Computed values

NH4In(C2O4)2·2H2O (P6222) / r2SCAN+rVV10 and r2SCAN / highest longitudinal piezoelectric constant e 0.00 C/m² / largest longitudinal piezoelectric charge coefficient 0.0 pC/N / maximum shear piezoelectric coefficient d 4.2 pC/N / hydrostatic d coefficient magnitude 0.0 pC/N / maximum longitudinal g coefficient 0.0 mV m/N / largest squared electromechanical coupling coefficient for thickness vibration 0.0 %